According to DFT (r2SCAN), B on Ga's site next to a vacancy of As in zinc-blende GaAs (F-43m) (charge +1, Cs symmetry, local vibrational mode: the 2nd highest of 3) has a harmonic wavenumber ν̃ of 609 cm-1, a harmonic wavenumber for a supercell of 64 lattice sites with single-k-point sampling of 604 cm-1 and a harmonic vibrational frequency with the defect's ¹¹B replaced by ¹⁰B of 637 cm-1.
At the r2SCAN+rVV10 level, the band of the antisymmetric deformation of CH3 bonded to C (mixed with the antisymmetric deformation of CH3 bonded to N; scissor of CH2 bonded to C and N; 5 modes per cell) at the reacting site before the step (O)2Hf(NEtMe)2* + H2O → (O)2Hf(NEtMe)(OH)* + HNEtMe (earlier: Hf(NEtMe)4 binds at O-H and loses NEtMe as HNEtMe, then the grafted group loses NEtMe as HNEtMe to another O-H) on amorphous SiO$_2$ surface carrying 4.1 × 10¹⁴ OH/cm² (in-plane cell area of 1.5 nm²) (remark: such values missed their lab check in r2SCAN+rVV10; one small patch, and a learned potential made the glass) shows a mean harmonic wavenumber weighted by IR intensity of 1488 cm-1 and a harmonic wavenumber with deuterium substituted for hydrogen of 1068 cm-1.
According to r2SCAN+rVV10, a gain peak (mostly the C-H stretch of CH3 bonded to N; the highest in wavenumber of 4 such) in the infrared difference spectrum (after less before, reacting groups only, field normal to the surface, 20 cm-1 line width) of the step Ta(NMe2)5 → Ta(NMe2)4* + NMe2* on clean Ru(0001) (in-plane cell area of 1.0 nm²) (remark: such values missed their lab check in r2SCAN+rVV10; the product may have lower forms) has a band position (harmonic approximation) of 3106 cm-1.
At the r2SCAN+rVV10 level, a gain peak (mostly the symmetric N-H stretch of hydrogen-bonded NH2 bonded to Si) in the infrared difference spectrum (after less before, reacting groups only, field normal to the surface, 20 cm-1 line width) of the step N-H* + Si(nPr)(OMe)3 → N-Si(nPr)(OMe)2* + MeOH on β-Si3N4(0001) with 6.0 NH2 and 6.0 NH per nm² (1.5 nm² cell) (remark: such values missed their lab check in r2SCAN+rVV10; the product may have lower forms) shows a band position (harmonic approximation) of 3470 cm-1.
At the DFT (r2SCAN) level, a pair made of the hydrogen interstitial and a titanium atom occupying a hafnium lattice site in ferroelectric orthorhombic HfO$_2$ (charge +2, C1 symmetry, local vibrational mode: the 3rd highest of 3, a bend or wag of H across its bond to O) (remark: may lie within the host's longitudinal optical band) shows a harmonic wavenumber ν̃ of 798 cm-1.
According to rev-vdW-DF2, the band of the O-H stretch of OH bonded to Ga and Mo (one mode per cell) at the reacting site before the step O-H* + O-MoO2Cl* → (O)2MoO2* + HCl (earlier: MoO2Cl2 binds at O-H and loses Cl as HCl) on amorphous InGaZnO$_4$ surface carrying 6.9 × 10¹⁴ OH/cm² (in-plane cell area of 1.2 nm²) (remark: such values missed their lab check in r2SCAN+rVV10; one small patch, and a learned potential made the glass) has a band position (harmonic approximation) of 3673 cm-1.
According to r2SCAN+rVV10, the band of the antisymmetric C-H stretch of CH3 bonded to O (2 modes per cell) at the reacting site before the step OMe* + H* → MeOH (earlier: MeOH dissociates at a bond to H) on clean Mo(110) (in-plane cell area of 1.1 nm²) (remark: such values missed their lab check in r2SCAN+rVV10) has a mean harmonic wavenumber weighted by IR intensity of 3094 cm-1, a Morse-estimated fundamental ν$_{01}$ of 2963 cm-1 and a harmonic wavenumber with deuterium substituted for hydrogen of 2297 cm-1.
At the r2SCAN+rVV10 level, the band of the symmetric Si-C stretch of CH3 bonded to Si (mixed with the bend of SiH bonded to three Si; one mode per cell) at the reacting site after the step Si-H* + SiMe3Cl → Si-SiMe3* + HCl on Si(100)-(2×1), with one H on each dimer atom (1.2 nm² cell) (remark: the product may have lower forms) shows a band position (harmonic approximation) of 624 cm-1.
According to r2SCAN+rVV10, a gain peak (mostly the antisymmetric deformation of CH3 bonded to C) in the infrared difference spectrum (after less before, reacting groups only, field normal to the surface, 20 cm-1 line width) of the step Ge-H* + Hf(NEtMe)4 → Ge-NEtMe* + HfH(NEtMe)3 on H–Ge(100)(2×1) with one Ge–H bond per dimer atom (in-plane cell area of 1.3 nm²) (remark: the product may have lower forms) has a band position (harmonic approximation) of 1472 cm-1.
At the DFT (PBEsol) level, the band of the Ge-H stretch of GeH bonded to Ge and two Si (one mode per cell) at the reacting site after the step O-H* + SiMe3(NMe2) → O-SiMe3* + HNMe2 on Si0.5Ge0.5(100), with OH on each dimer's Si and H on its Ge, on alternate sides of the row (1.2 nm² cell) (remark: one random arrangement of the alloy; the product may have lower forms) shows a band position (harmonic approximation) of 1997 cm-1.
At the PBEsol at r2SCAN's lattice level, a pair made of a lanthanum atom occupying an aluminum lattice site and a carbon atom occupying an aluminum lattice site in corundum (Al$_2$O$_3$) (charge +1, C1 symmetry, local vibrational mode: the highest of 3) (remark: its lab check passed, but had no case like this) shows a harmonic wavenumber ν̃ of 1432 cm-1.
At the DFT (r2SCAN) level, S on N's site next to Zn on Ga's site in wurtzite GaN (P63mc) (charge 0, Cs symmetry, local vibrational mode: the highest of 3, mainly a stretch of Ga-S, in a phonon gap) (remark: its lab check passed, but had no case like this) shows a harmonic wavenumber ν̃ of 415 cm-1 and a harmonic frequency with ³⁴S substituted for the defect's ³²S of 406 cm-1.
According to RPBE at r2SCAN's lattice, N on C's site next to P on Si's site in 4H-SiC (P63mc) (4H polytype, charge 0, Cs symmetry, local vibrational mode: the 2nd highest of 3, mostly of atoms other than the defect's P and N, in a phonon gap) (remark: its lab check passed, but had no case like this) has a harmonic wavenumber ν̃ of 690 cm-1.
According to DFT (r2SCAN), a pair made of a silicon atom occupying an indium lattice site and a beryllium atom occupying a gallium lattice site in CuAu-type As$_2$GaIn (In and Ga in alternate (001) planes (the real alloy is mostly random), charge 0, C1 symmetry, local vibrational mode: the 6th highest of 6) has a harmonic wavenumber ν̃ of 340 cm-1 and a harmonic vibrational frequency with silicon-30 substituted for the defect's silicon-28 atom of 332 cm-1.